* Be2GeSiP4 in I-4: evGW0 from r2SCAN lowest direct quasiparticle bandgap at the evGW₀ level 2.21 eV
* GeV3O9 in Cc: r2SCAN+U formation energy from the elements -2.19 eV per atom
* KZn2O2 in I4/mmm: r2SCAN, for the best-conducting or the mean polarisation interband onset energy (interband ε₂ = 1, best-conducting or average polarisation) 4.55 eV, lowest plasmon energy (best-conducting or mean polarization) 2.04 eV
* Sr3SbO in Pm-3m: r2SCAN+rVV10 G 29 GPa, modulus of elasticity in tension 73 GPa
* cubic nickelous oxide: r2SCAN+U min. optical phonon freq. (Γ point) 390 cm^-1
* TaCoCuAl in F-43m: r2SCAN meta-GGA net magnetic moment μ 0.00 μ_B/atom
* Li5Ge3Sb in Amm2, wavelength: 633, thickness: 10: GGA-PBEsol minimum plasma energy over polarizations 3.02 eV, ratio of the second-largest to the largest principal plasma energy 1, reflectivity R(λ = 633 nm) 72 %, localized surface plasmon resonance quality factor −ε_1/ε_2 at 633 nm 1.98, lightness index L* 89, color coordinate a* -2
* BaSrCeO4 in Pmc21: r2SCAN meta-GGA bulk modulus K 99 GPa
* Re2PS4I2 in P-1: vdW-DF-cx formation energy from the elements -0.41 eV per atom
* CuGaGeSiAsP3 in P1: HSE06 hybrid DFT theoretical band-gap energy 1.42 eV
* BaGa2As2 in P63/mmc, temperature: 300: Boltzmann equation in PET-MAD, on a structure that the potential relaxed and DFT didn't coherence (tunnelling) conductivity normalised to total κ_L at room temperature (BTE, MLIP force constants) 3.00 %, four-phonon scattering fraction for heat-carrying phonons at room temperature (BTE, MLIP) 6.0 %, MLIP-BTE mean free path Λ_50 at 50% thermal conductivity accumulation at room temperature 30.0 nm, BTE-calculated a-axis lattice thermal conductivity κ_L at room temperature using a machine learning potential (MLP) 5.21 W/(m·K), lattice thermal conductivity κ_b at room temperature from BTE calculations with an ML potential 5.21 W/(m·K), c-axis phonon thermal conductivity κ_ph at room temperature (Boltzmann transport equation, MLFF) 4.10 W/(m·K)
* LiCuF4 in I4/mcm, (112) slab: r2SCAN meta-GGA E_surf 0.29 J/m^2